According to r²SCAN+rVV10, a bilayer of WSiGeN4 (N-Ge-N-W-N-Si-N from the bottom) on WSi2N4 midway between AbBcBbA BaAcAaB and AbBcBbA CbBaBbC stacking (sites lettered from the bottom, anions in capitals, strained to a common lattice) (remark: not checked against measurements) has a relative energy with respect to AbBcBbA BaAcAaB stacking of 34.26 meV per unit cell, an interlayer separation measured between the facing planes of atoms of 3.017 Å and an out-of-plane potential difference (top minus bottom, in vacuum) of 558.5 mV.
At the r²SCAN+rVV10 level, a bilayer of WSiGeN4 (N-Ge-N-W-N-Si-N from the bottom) on MoSi2N4 midway between AbBcBbA BaAcAaB and AbBcBbA CbBaBbC stacking (sites lettered from the bottom, anions in capitals, strained to a common lattice) (remark: not checked against measurements) shows a relative energy with respect to AbBcBbA BaAcAaB stacking of 33.84 meV per unit cell, an interlayer separation measured between the facing planes of atoms of 3.020 Å and an out-of-plane potential difference (top minus bottom, in vacuum) of 563.0 mV.
At the optB86b-vdW level, an antiparallel bilayer of WGe2N4 in AbBcBbA AcCbCcA stacking (sites lettered from the bottom, anions in capitals) (remark: not checked against measurements) shows a relative energy with respect to AbBcBbA BaAcAaB stacking of 87.33 meV per unit cell and an interlayer separation measured between the facing planes of atoms of 3.417 Å.
According to r²SCAN+rVV10, a bilayer of MoSiGeN4 (N-Ge-N-Mo-N-Si-N from the bottom) on MoSi2N4 with its upper layer shifted 5/12 of the cell's long diagonal from AbBcBbA AcCbCcA stacking (sites lettered from the bottom, anions in capitals, strained to a common lattice, AbBcBbA BaAcAaB is at 1/3) (remark: not checked against measurements) has a relative energy with respect to AbBcBbA BaAcAaB stacking of 14.24 meV per unit cell, an interlayer separation measured between the facing planes of atoms of 2.905 Å and an out-of-plane potential difference (top minus bottom, in vacuum) of 619.7 mV.